First-principles data

Calculations on a neutral Ga-on-Al antisite (GaAl) in monoclinic In2GaAlN4 (space group Pm, No. 6) (supercell of 32 atoms) with DFT (PBE) yield a mean outward displacement of first-shell atoms from the defect site of 0.062 angstrom and a largest displacement magnitude among host-lattice atoms of 0.064 angstrom. With DFT (PBE), we obtain for a neutral Al-on-Y antisite in YAl2N3 (space group P-3m1) (24-atom cell) a mean outward displacement of first-shell atoms from the defect site of -0.135 angstrom and a largest displacement magnitude among host-lattice atoms of 0.136 angstrom. Calculations on a neutral Ge vacancy (site 1 of 2) in Ge5SiN8 (space group I-4) (28-atom cell) with DFT (PBE) yield a mean outward displacement of first-shell atoms from the defect site of -0.037 angstrom and a largest displacement magnitude among host-lattice atoms of 0.080 angstrom. Calculations on a neutral missing Ge atom (VGe) (site 2 of 2) in trigonal GeSi2 (space group P3m1, No. 156) (supercell of 24 atoms) with DFT (PBEsol) yield a mean outward displacement of first-shell atoms from the defect site of -0.609 angstrom and a largest displacement magnitude among host-lattice atoms of 2.011 angstrom. Calculations on a neutral Te-on-Ga antisite (TeGa) in trigonal LaGaTe3 (space group P3m1, No. 156) (supercell of 35 atoms) with PBE+D3(BJ) yield a mean outward displacement of first-shell atoms from the defect site of 0.339 angstrom and a largest displacement magnitude among host-lattice atoms of 0.399 angstrom. With r2SCAN meta-GGA, we obtain for a neutral missing Al atom (VAl) (4-fold site) in monoclinic Al4GeO8 (space group C2/m, No. 12) (supercell of 26 atoms) a mean outward displacement of first-shell atoms from the defect site of 0.149 angstrom and a largest displacement magnitude among host-lattice atoms of 0.270 angstrom. With DFT (PBE), we obtain for a neutral missing Ta atom (VTa) in hexagonal BaTaS3 (space group P6_3/mmc, No. 194) (supercell of 30 atoms) a mean outward displacement of first-shell atoms from the defect site of 0.065 angstrom and a largest displacement magnitude among host-lattice atoms of 0.389 angstrom. Calculations on a neutral P-on-Ga antisite (PGa) (next to 4 P) in cubic Ga2PAs (space group F-43m, No. 216) (supercell of 32 atoms) with DFT (PBEsol) yield a mean outward displacement of first-shell atoms from the defect site of 0.020 angstrom and a largest displacement magnitude among host-lattice atoms of 0.042 angstrom. With DFT (PBE), we obtain for a neutral missing O atom (VO) (site 2 of 2) in rhombohedral GaAlO3 (space group R32, No. 155) (supercell of 40 atoms) a mean outward displacement of first-shell atoms from the defect site of -0.097 angstrom and a largest displacement magnitude among host-lattice atoms of 0.341 angstrom. Calculations on a neutral missing Mo atom (VMo) (site 2 of 2) in delta3-MoN (supercell of 32 atoms) with DFT (PBE) yield a mean outward displacement of first-shell atoms from the defect site of 0.002 angstrom and a largest displacement magnitude among host-lattice atoms of 0.125 angstrom. With PBE+D3(BJ), we obtain for a neutral missing W atom (VW) (site 1 of 2) in monoclinic W2MoS6 (space group Cm, No. 8) (supercell of 27 atoms) a mean outward displacement of first-shell atoms from the defect site of -0.008 angstrom and a largest displacement magnitude among host-lattice atoms of 0.077 angstrom. With DFT (PBE), we obtain for a neutral missing W atom (VW) (site 1 of 3) in monoclinic WMoSi4 (space group P2, No. 3) (supercell of 36 atoms) a mean outward displacement of first-shell atoms from the defect site of -0.081 angstrom and a largest displacement magnitude among host-lattice atoms of 0.129 angstrom. With rev-vdW-DF2, we obtain for a neutral Se-on-S antisite in SnZnSSe (space group R3m) (28-atom cell) a mean outward displacement of first-shell atoms from the defect site of 0.075 angstrom and a largest displacement magnitude among host-lattice atoms of 0.088 angstrom. Calculations on a neutral O vacancy (4-fold site) in HfO2 (space group Pca21) (24-atom cell) with DFT (PBEsol) yield a mean outward displacement of first-shell atoms from the defect site of -0.007 angstrom and a largest displacement magnitude among host-lattice atoms of 0.070 angstrom. Calculations on a neutral Al-on-Ga antisite (site 2 of 2) in Ga2Al3Sb5 (space group Cm) (30-atom cell) with DFT (PBE) yield a mean outward displacement of first-shell atoms from the defect site of 0.004 angstrom and a largest displacement magnitude among host-lattice atoms of 0.004 angstrom. With DFT (PBEsol), we obtain for a neutral Al-on-Ga antisite (AlGa) (site 3 of 4) in monoclinic Ga2AlN3 (space group Cm, No. 8) (supercell of 24 atoms) a mean outward displacement of first-shell atoms from the defect site of -0.042 angstrom and a largest displacement magnitude among host-lattice atoms of 0.047 angstrom. Calculations on a neutral B vacancy in Ti2BSn (space group P63/mmc) (32-atom cell) with DFT (PBEsol) yield a mean outward displacement of first-shell atoms from the defect site of 0.037 angstrom and a largest displacement magnitude among host-lattice atoms of 0.045 angstrom. With DFT (PBEsol), we obtain for a neutral Hg-on-Te antisite (HgTe) (next to 3 Hg and 1 Zn) in trigonal HgZnTe2 (space group P3m1, No. 156) (supercell of 36 atoms) a mean outward displacement of first-shell atoms from the defect site of -0.059 angstrom and a largest displacement magnitude among host-lattice atoms of 1.083 angstrom. Calculations on a neutral Si vacancy in 3C-SiC (space group F-43m) (54-atom cell) with DFT (PBE) yield a mean outward displacement of first-shell atoms from the defect site of 0.188 angstrom and a largest displacement magnitude among host-lattice atoms of 0.188 angstrom. Calculations on a neutral missing Zr atom (VZr) (site 1 of 2) in monoclinic Hf2Zr3N5 (space group C2/m, No. 12) (supercell of 30 atoms) with r2SCAN meta-GGA yield a mean outward displacement of first-shell atoms from the defect site of 0.085 angstrom and a largest displacement magnitude among host-lattice atoms of 0.118 angstrom. With DFT (PBE), we obtain for a neutral missing Sn atom (VSn) (next to 4 Sn) in trigonal Sn3Ge5 (space group P3m1, No. 156) (supercell of 32 atoms) a mean outward displacement of first-shell atoms from the defect site of -0.566 angstrom and a largest displacement magnitude among host-lattice atoms of 0.608 angstrom. Calculations on a neutral Ti-on-Zr antisite (TiZr) in cubic Zr3TiN4 (space group Pm-3m, No. 221) (supercell of 32 atoms) with r2SCAN meta-GGA yield a mean outward displacement of first-shell atoms from the defect site of -0.043 angstrom and a largest displacement magnitude among host-lattice atoms of 0.069 angstrom. With DFT (PBE), we obtain for a neutral Sb-on-Al antisite (SbAl) (next to 1 As and 3 Sb) in trigonal Al8P3As2Sb3 (space group P3m1, No. 156) (supercell of 48 atoms) a mean outward displacement of first-shell atoms from the defect site of 0.296 angstrom and a largest displacement magnitude among host-lattice atoms of 0.854 angstrom. Calculations on a neutral P vacancy in In2PAs (space group P-4m2) (32-atom cell) with DFT (PBE) yield a mean outward displacement of first-shell atoms from the defect site of -0.208 angstrom and a largest displacement magnitude among host-lattice atoms of 0.228 angstrom.